Within PBEsol, EuPtAl2 intermetallic in R3m is found to have a volume per atom of 22 A^3/atom. Within r2SCAN, Pb2Cs4Cl4IBr3 in Amm2 is found to have a formation energy per atom of -1.8 eV/atom. YSc2Au3 intermetallic in P4/mmm was studied in PET-OMAD-S (machine-learned potential), where its single-crystal elastic constant C44 equals 43.52 GPa, its VRH Poisson's ratio equals 0.337, its isotropic aggregate VP equals 3.753 km s⁻¹, its transverse wave speed cT in a polycrystalline solid equals 1.860 km s⁻¹ and its Debye characteristic temperature from elastic data equals 229.2 K. Within vdW-DF-cx, the calcium rhodium iron germanide CaRhFeGe2 in I-4m2 is found to have a net magnetic moment μ of 0.1 μ_B/atom. Within HSE06+D3, SeOH2 in Pca21 (pressurized to 4.5 GPa) (remark: doubtful) is found to have a directionally averaged hole effective mass (harmonic mean) of 1.401 m₀. Al2SSe2 in Cc was studied in optB88-vdW, where its formation energy per atom equals -1.1 eV/atom. Within HSE06, trirutile-type Bi2MgO6 is found to have an onset of the high-absorption region (α ≥ 10/μm) of 3.014 eV, a reflectance (589 nm) of 17.06 %, a n at 589 nm of 2.390, an extinction coefficient at 589 nm of 0.186, a n at 193 nm of 1.912 and an extinction coefficient at 193 nm of 0.731. Al3ZnNiPtZr3 in P-6 was studied in r2SCAN, where its incompressibility equals 142 GPa. CdSnAsSb in Cc (-2% uniaxial strain along [001]) was studied in optPBE-vdW, where its E_strain equals 2.174 meV atom⁻¹ and its uniaxial stress (+ tensile, − compressive) equals -1.009 GPa. Within HSE06, the titanium zirconium vanadium telluride TiZrVTe6 in Cm is found to have an average DOS within approximately ±0.2 eV of the Fermi level of 0.185 states/eV per atom, a spin polarisation in the vicinity of the Fermi level of 7.91 % and a maximum atom-resolved spin moment of 1.978 Bohr magnetons. Within rev-vdW-DF2, MoNb2Se3Te3 in P3m1 is found to have a formation energy per atom of -0.5 eV/atom. Within r2SCAN, TaWV2S8 in P3m1 (remark: doubtful: it includes the strain energy of another functional's geometry) is found to have a formation energy per atom of -1.1 eV/atom.